Calculated properties

Formula  Space group  System  Functional  Remark  Result
the reaction Al(CH3)3Br* → Al(CH3)2Br* + CH3* on W(110)  -  -  harmonic transition-state theory on optB88-vdW//rev-vdW-DF2  the same calculation in rev-vdW-DF2 missed its lab check on barriers; a bond is so stretched that an adsorbate may be little more than its pieces; a reactant or product has no intact minimum  log10 of the forward rate constant in s⁻¹ (200 °C) 12.3; log10 of the forward rate constant in s⁻¹ (300 °C) 12.3; log10 of the forward rate constant in s⁻¹ (400 °C) 12.4
diamond cubic Si  Fd-3m  C on Si's site next to interstitial H, charge 0, spin 1/2, about C3v symmetry, nucleus: Si with 4 Si at 2.34 to 2.36 Å, 3.55 Å from the atom with the most spin, mean of 3 alike  r2SCAN on HSE06 geometries  -  net spin on the atom (in its Voronoi cell) 0.031 electrons